Al$_{13}$Ti$_5$Zr$_2$ (#123)
functional: r2SCAN
average volume per atom: 16.5 Å³/atom

Lu2O2S (P-3m1)
functional: r2SCAN+rVV10
average volume per atom: 15.2 Å³/atom

SrSnAs2 (Fdd2)
functional: r2SCANh
average volume per atom: 29.9 Å³/atom

Sn$_5$Nb$_{16}$C$_{12}$ (#187)
functional: r2SCAN+rVV10
average volume per atom: 13.8 Å³/atom